{"formula": "SnZn₄Ag₃Sr₂", "sg": "#21", "case": "cadmium incorporated on the zinc sublattice (site 1 of 3), 1 in every 12 substituted", "xc": "MACE-MPA-0 (machine-learned potential)", "substitution energy [eV]": -0.04}
{"formula": "HgGeS(112̄0) surface", "sg": "#156", "case": "t_film = 8.9 Å", "xc": "DFT-HSE06", "VBM depth below vacuum [eV]": 5.33}
{"formula": "NiPt₂Fe(100) surface", "sg": "#119", "case": "t_film = 9.3 Å", "xc": "DFT-HSE06", "remark": "doubtful: it includes the strain energy of another functional's geometry", "surface energy [J m⁻²]": 1.98}
{"formula": "Ca₆S₅", "sg": "#12", "case": "antimony incorporated on the sulfur sublattice (site 3 of 3), 1 in every 15 substituted", "xc": "DFT-PBEsol", "total spin moment per cell [Bohr magnetons]": 1, "largest on-site spin moment [Bohr magnetons]": 0.020}
{"formula": "ordered Sn₀.₃₁₂₅Ge₀.₃₁₂₅Si₀.₃₇₅", "sg": "#1", "xc": "sX-LDA", "theoretical energy separation between the highest filled and lowest empty states [eV]": 0.035}
{"formula": "stannite-type SnZnCu₂S₄", "case": "tantalum incorporated on the copper sublattice, 1 in every 8 substituted", "xc": "DFT-r2SCAN", "a [angstrom]": 5.475, "c-axis length [angstrom]": 11.02, "mean distance between the dopant and its 4 nearest neighbours [angstrom]": 2.326, "lattice volume change on a per-atom basis [%]": 4.192}
{"formula": "Zr₂C(101̄1) surface", "sg": "#166", "case": "t_film = 11.3 Å", "xc": "PET-OMAD-S (machine-learned potential)", "surface energy [J m⁻²]": 1.99}
{"formula": "LuCo2Ge2", "sg": "I4/mmm", "case": "(100) surface, 7.7 Å film", "xc": "r²SCAN+rVV10", "surface energy [J m⁻²]": 2.28}